GaYBN₃ (space group No. 156) | SevenNet-l3i5 (machine-learned potential) (remark: without LO-TO splitting) | top optical phonon: 1048 cm⁻¹
LiBiO₃ (space group No. 161), same cell size and shape as LiNbO₃ | HSE06@PBE | theoretical band gap: 2.12 eV [measured: unstrained LiBiO3 (Pccn): optical gap = 1.63 eV (diffuse reflectance)]
SiO₂ (space group No. 40), -1% isotropic strain within the (100) plane | Vashishta (force field) | energy relative to the unstrained cell: 0.577 meV/atom | mean in-plane stress, positive in tension: -0.634 GPa
NiO2 (space group R-3m) | PBE+D3(BJ) | hole mass (harmonic mean over directions): 3.772 m_e